Q: What does DFT (r2SCAN) give for the neutral point defect La$_{\mathrm{Au}}$ in LaYAuZn (space group F$\bar{4}$3m, cubic) (32-atom simulation cell)?
A: The electronic DOS in a window of about ±0.4 eV centered on the Fermi energy is 0.828 states/eV per atom.

Q: What does MACE-MPA-0 (machine-learned potential) give for the (100) surface plane of SrPdAl$_3$ (space group I4mm, tetragonal) (13.0 Å thick layer)?
A: The surface energy is 0.96 J m⁻².

Task: estimate the hybrid DFT (HSE06) result for the neutral point defect S$_{\mathrm{i}}$ in Cs$_2$Ni$_3$S$_4$ (space group Fmmm, orthorhombic) (36-atom simulation cell).
Answer: theoretical largest E$_g$ near the Fermi energy 2.371 eV and theoretical occupied-unoccupied gap 2.371 eV

Task: estimate the DFT (r2SCAN) result for Co$_3$Ga$_2$ (space group P4/mmm, tetragonal) (remark: doubtful).
Answer: V/N 11.6 Å³ per atom